First-principles data

With rVV10, we obtain for rhombohedral hafnium diselenide [R-3m, #166] a formation energy from the elements of -1.27 eV/atom.
With DFT (PBEsol), we obtain for Ru6GaGe [P-6m2] (remark: doubtful: the cell and its end members may not have kept one structure) a mixing energy relative to Ru3Ge and Ru3Ga in the P63/mmc structure of 0.354 meV per atom.